Computed values

| crystal | symmetry | functional | density of states within about 0.4 eV of the Fermi energy [states/eV per atom] |
|---|---|---|---|
| CoPd2Al3 | P-3m1 | LDA (VWN) | 0.546 |